r2SCAN predicts that neutral V(Si) (site 5 of 6) in monoclinic SnSi3C2Ge2 [No. 6] (32-atom simulation cell, with respect to the elemental phases) has a defect formation enthalpy ΔHf of 2.66 eV. HSE06+D3(BJ) predicts that a neutral Se vacancy (site 2 of 4) in SnPt2S2Se4 [Cm] (36-atom cell, from the pure elements) (remark: doubtful: it includes the strain energy of another functional's geometry) has a defect formation enthalpy ΔHf of 2.58 eV.